Computed values

According to DFT (LDA), ordered Sn₀.₁₂₅Si₀.₃₇₅Ge₀.₅ in P4̄3m (remark: doubtful: it includes the strain energy of another functional's geometry) has an E_mix (ref. SiGe and SnGe, both F4̄3m) of 32.63 meV atom⁻¹.